Simulation summary

Crystal	Symmetry	System	Theory	Remark	Result
BN	F-43m, no. 216	Cr interstitial defect, electrically neutral, 1x10^20 defects/cc	r²SCAN + T-matrix and Boltzmann transport	this method missed its lab check; rough, as an atom is too loosely held to be harmonic	defect contribution to the mean phonon scattering rate at 3 THz 78 ns⁻¹; defect contribution to the mean phonon scattering rate at 4 THz 44 ns⁻¹; defect contribution to the mean phonon scattering rate at 6 THz 110 ns⁻¹; defect contribution to the mean phonon scattering rate at 8 THz 440 ns⁻¹; defect contribution to the mean phonon scattering rate at 12 THz 240 ns⁻¹; defect contribution to the mean phonon scattering rate at 16 THz 230 ns⁻¹
amorphous InGaO_x (In/Ga = 3/1)	-	In atom (bonded to 6 O at 2.08 to 2.34 Å), defect-free quenched configuration #8	r²SCAN	such values missed their lab check, which had only other elements; a learned potential made the glass	¹¹⁵In NMR quadrupolar coupling parameter C_Q 161 MHz; quadrupolar asymmetry parameter ηQ 0.54
bare Cu(111)	-	O atom (bonded to C and Si; one of 2 alike) of intact adsorbed SiPh(OMe)3, coverage 0.67 per nm²	RPBE ΔSCF on r²SCAN+rVV10 geometries	its lab check passed, but had no case like this; the hole is probably overscreened in this small cell; a charge-transfer final state, so the main line may lie higher	O 1s binding energy (referenced to the Fermi level, calibrated to one measured line) 533.10 eV
a free-standing (010) film of 6 cation layers cut from polar orthorhombic (Pca21) Hf0.5Zr0.5O2	-	polar axis c, Hf and Zr in alternate planes, 2×1 cell, bare, doped with 2 N for O and 1 O vacancy per 53 Å² cell, dopants in the outermost cation layer	r²SCAN on r²SCAN+rVV10 geometries	the same calculation in r2SCAN+rVV10 missed its lab check; the doped film is only metastable with the dopants in the middle; includes a rearrangement of a face with the dopants in the middle	dopant E_seg vs. mid-film position (favorable if negative) -0.101 eV per N
bare α-quartz SiO2(0001) reconstructed into surface Si–O–Si bridges	-	etch step (*O)2SiF2 + HF(g) + HF(g) → (*O)SiF3 + *OH + HF(g) (HF breaking the Si-O back bond, with a second HF as the proton's relay; once the site has reacted with 2 HF), cell area 1.44 nm²	r²SCAN+rVV10	-	Si-F distance at the transition state (a bond that the reaction forms) 1.85 Å; F-H distance at the transition state (a bond that the reaction forms) 1.12 Å; O-H distance at the transition state (a bond that the reaction forms) 1.19 Å; F-H distance at the TS (shorter of the two bonds cleaved) 1.16 Å; F···H distance in the TS, longer of the two bonds that break 1.17 Å; silicon–oxygen separation in the transition state for the bond that breaks 1.74 Å
gaseous ZnH(iPr)	-	name: hydrido(isopropyl)zinc	binary-encounter-Bethe (BEB) theory on G0W0 levels//ωB97X-D3(BJ)	this method missed its lab check	peak electron-impact TICS 12.5 Å²
unpassivated clean GaAs(110) surface	-	reaction PH3(g) → PH2* + H* (dissociative adsorption; PH2 goes to the In atom and H to the As atom) at two bonded surface atoms (bare In and bare As), 1.35 nm² supercell	RPBE//r²SCAN+rVV10	not checked against measurements; the adsorbed state is at another site	adsorption energy before reaction (negative if bound) -0.16 eV
surface reaction SiCl4(a) → SiCl3(a) + Cl(a) on the Si termination of tetragonal WSi2(112) in the presence of 4.8 preadsorbed Cl atoms per nm²	-	supercell area of 1.24 nm²	harmonic transition-state theory on RPBE//rev-vdW-DF2	the barrier may be too high, as the path starts above the reactants' lowest state; the surface itself rearranges; the layer rearranges into a higher form than its reference, and a lower one may exist; the reactant is unbound in this method, so this means little	log10(kf/s⁻¹) at 200 °C -19.7; log10(kf/s⁻¹) at 300 °C -14.1; log10(kf/s⁻¹) at 400 °C -10.2
regular O atom near the interface of SiO2 on Si0.5Ge0.5(001) strained to Si	-	0.1 Å into the Si0.5Ge0.5 from interface 2, total charge +1, reaction: H in a bond of the channel → H on the interface's O	HSE	one path at one site in one model; not checked against measurements	reaction energy (negative = exothermic) -0.04 eV
hydroxylated α-Al2O3(0001) with 15.3 bridging OH per nm²	-	reaction O-H* + Al2Cl6 → O-Al2Cl5* + HCl (first ligand exchange), cell area 1.37 nm²	r²SCAN+rVV10	-	zero-point energy correction to the activation barrier from the adsorbed state -0.14 eV; ZPE(TS) − ZPE(separated reactants) -0.09 eV
first intermediate species in the mechanism by which OH⁻ splits the Ge–Si linkage of Ge(SiH3)(OH)2–SiH3 (a molecular cluster model of SiGe) in water	-	6 further explicit waters, etchant at 1 mol/L, associative path; at this point: adduct	B3LYP-D4/C-PCM	-	length of the Ge–Si bond to the leaving group 2.401 Å
amorphous Ga-Zn oxide (Ga:Zn = 2:1)	-	O atom (bonded to 3 Ga; 2.37 Å from the defect) at interstitial H (charge -1; as a hydroxyl; nearest metals Zn at 2.2 Å, Zn at 2.5 Å, Ga at 2.5 Å, Ga at 2.7 Å and Ga at 2.7 Å)	HSE06 on r²SCAN geometries	such values missed their lab check; a learned potential made the glass; the structure isn't a minimum in HSE06; metals trap two of the electrons; includes a lasting rearrangement of the glass	C_Q(¹⁷O) 5.24 MHz
(CH3)2NNH2* → N(CH3)2* + NH2* on PF3-precovered Mo(110) (3.6 PF3/nm²)	-	supercell area of 1.12 nm²	harmonic transition-state theory on optB88-vdW//rev-vdW-DF2	the same calculation in rev-vdW-DF2 missed its lab check on clean surfaces' barriers; any barrier to entering the layer is left out; may be too fast, as any rise to the separated fragments isn't counted	log10 of the probability of reaction per impinging gas molecule at 300 °C, provided the layer does not block it 0.0
gas-phase ion-pair formation e⁻ + Ti(OMe)4(AsH3) → Ti(OMe)4⁻ + AsH3⁺ + e⁻	-	-	r²SCAN-D4//ωB97X-D3(BJ)	not checked against measurements	thermodynamic energy threshold E_thr at 0 K 9.78 eV
gas-phase abstraction Ru(MeCp)2 + H → Ru(cyclo[C(CH2)CHCHCHCH])(MeCp) + H2	-	-	ωB97M-V//ωB97X-D3(BJ)	this method missed its lab check on activation energies	ΔH‡ (298 K, doublet path, vs. separated reactants) 33.0 kJ/mol
extra Fe atom in OSG (SiCOH) in which one quarter of the bridges are CH2	-	EF = E_CBM − Eg/2	DD-PBE0 on r²SCAN geometries	not checked against measurements; the glass is a bond-switching model	lowest-energy charge state 0.00 e
Ti2CN	I41/amd	Zr migration by the vacancy mechanism, an ordered alloy, on Ti's site, paired with a vacancy of Ti	optB86b-vdW on r²SCAN geometries	the same calculation in r2SCAN missed its lab check	activation energy of diffusion at a fixed vacancy concentration 4.53 eV
a-In-Ga-Sn-O (In:Ga:Sn = 4:1:1) containing an H_i defect	-	-	DD-PBE0 + transition-state theory with r²SCAN prefactors	a learned potential made the glass; the activation energy is too high, to judge by measurements on In-Ga-Zn oxides	standard deviation across samples of the Arrhenius activation energy of defect diffusion, charge state +1, 100 to 400 °C 0.16 eV
bare Ir(111) surface	-	ordered monolayer of the carboxylic acid C12H24O2 (R-COOH → RCOO* + ½ H2, R = undecyl), 5.24 molecules/nm², 1 per cell	BEEF-vdW on rev-vdW-DF2 geometries	not checked against measurements; a thicker slab probably binds a little more strongly	ΔE_rxn per molecule (vs uncoated surface + gas, negative if favourable) -1.17 eV
amorphous In-Zn oxide (In:Zn = 1:1)	-	O atom (bonded to 4 In; 3.91 Å from the defect) at an O vacancy with one H 4.6 Å away (charge -1; as H on metal; the missing O was bonded to 3 In and 1 Zn; the metals nearest to the vacant site are In at 1.7 Å, In at 2.3 Å, In at 2.5 Å, In at 2.5 Å and Zn at 3.5 Å)	r²SCAN	such values missed their lab check; a learned potential made the glass; it may ionize in a larger cell; metals trap two of the electrons, and in HSE06 such forms are almost never as stable as charge +1	C_Q(¹⁷O) -2.31 MHz; quadrupolar asymmetry parameter ηQ 0.55
monoclinic HfO2	-	Mg-for-Hf substitution complexed with a C-for-O substitution, charge -1, spin 1/2, on the O site with 3 Hf at a mean 2.08 Å, about C1 symmetry, nucleus: O with 4 Hf at 2.11 to 2.28 Å, 2.54 Å from the atom with the most spin	PBEsol on HSE06 geometries	this charge is never the stable one	¹⁷O Fermi contact term -12.3 MHz; axial component of the ¹⁷O hyperfine tensor, (A∥ − A_iso)/2 -4.60 MHz; net unpaired spin inside the atomic Voronoi polyhedron 0.035 electrons
bare C54-TiSi2(001)	-	recoil ejection of Si from the surface, kick along the outward normal to the Si atom, which has 4 Si-Ti and 3 Si-Si bonds to the surface and is outermost, 1.57 nm² cell at 0 K, one trajectory after a recoil of 5.949 eV	r²SCAN molecular dynamics	-	atomic-sphere-projected spin magnetic moment of the silicon at 80.44 fs into the trajectory 0.55 Bohr magnetons; atomic-sphere-projected spin magnetic moment of the silicon at 107.01 fs into the trajectory 0.58 Bohr magnetons; atomic-sphere-projected spin magnetic moment of the silicon at 138.81 fs into the trajectory 0.59 Bohr magnetons
Ga3AlP4	P-43m, no. 215	Sc-for-Ga substitution, chemically ordered alloy	r²SCAN	-	QTAIM charge of the Sc atom with the defect in the 0 charge state 1.73 e
a-In–Ga–Zn–O with cation ratio In:Ga:Zn = 1:1:4	-	Zn atom (bonded to 5 O; to 4 O without the defect; 3.67 Å from the defect) at interstitial H (charge -1; as H on metal; nearest metals Zn at 1.6 Å, Ga at 2.2 Å, Ga at 2.6 Å, Ga at 3.0 Å and Zn at 3.1 Å)	HSE06 on r²SCAN geometries	such values missed their lab check; a learned potential made the glass; usually not the lowest form at this charge; includes a lasting rearrangement of the glass	electric quadrupole interaction constant C_Q(⁶⁷Zn) 9.0 MHz